Computed values

Q: What does LDA give for BaGa4Sn(11-20) (P3m1) (4.8 Å thin film)?
A: The near-Fermi-level density of states (DOS, window half-width ≈ 0.2 eV) is 0.338 states/eV per atom.

Task: estimate the r2SCAN+SOC result for MnP-type PdSn(001) (12.6 Å thin film).
Answer: near-Fermi-level density of states (DOS, window half-width ≈ 0.2 eV) 0.431 states/eV per atom

Q: What does PBEsol give for GST-124(10-11) (R-3m) (7.3 Å thin film)?
A: The near-Fermi-level density of states (DOS, window half-width ≈ 0.2 eV) is 0.667 states/eV per atom.

Q: What does PBEsol give for C3Ta2Zr(001) (I4/mmm) (6.8 Å thin film)?
A: The near-Fermi-level density of states (DOS, window half-width ≈ 0.2 eV) is 0.253 states/eV per atom.

Q: What does PBE give for PtSi2Ti (Pmn2_1)?
A: The near-Fermi-level density of states (DOS, window half-width ≈ 0.2 eV) is 0.373 states/eV per atom.

Q: What does PBEsol give for Pb2Pd(100) (I4/mcm) (10.5 Å thin film)?
A: The near-Fermi-level density of states (DOS, window half-width ≈ 0.2 eV) is 0.657 states/eV per atom.

Task: estimate the PBE result for FeB-type TiSi (Pnma).
Answer: near-Fermi-level density of states (DOS, window half-width ≈ 0.2 eV) 0.297 states/eV per atom

Q: What does PBEsol give for corundum vanadium trioxide (remark: doubtful)?
A: The near-Fermi-level density of states (DOS, window half-width ≈ 0.2 eV) is 0.309 states/eV per atom and the spin polarisation near the Fermi level is 18.12 %.

Task: estimate the PBE result for wolfram.
Answer: near-Fermi-level density of states (DOS, window half-width ≈ 0.2 eV) 0.447 states/eV per atom and average Fermi velocity 8.060 10⁵ m/s

Task: estimate the WC result for the (010) surface of CoCuGeSi (Pmn21) (16.9 Å film).
Answer: near-Fermi-level density of states (DOS, window half-width ≈ 0.2 eV) 0.488 states/eV per atom

Task: estimate the optB88-vdW result for an isolated sheet of 1T-titanium(IV) selenide (5-layer).
Answer: near-Fermi-level density of states (DOS, window half-width ≈ 0.2 eV) 0.299 states/eV per atom

Task: estimate the r2SCAN+rVV10 result for AsInPt2(100) (Pmn2_1) (5.5 Å thin film).
Answer: near-Fermi-level density of states (DOS, window half-width ≈ 0.2 eV) 0.487 states/eV per atom